an O vacancy near the interface of amorphous HfO2 on monolayer MoS2, 5.0 Å into the amorphous HfO2 from interface 2, at a site bonded to 3 Hf by HSE06+D3(BJ) (remark: one site in one model; one charge is only metastable; this method missed its lab check) → transition level above valence band of monolayer MoS2 (+1/0) 2.79 eV, transition level below conduction band of monolayer MoS2 (+1/0) -0.67 eV, transition level above valence band of amorphous HfO2 (+1/0) 3.66 eV, transition level below conduction band of amorphous HfO2 (+1/0) 1.89 eV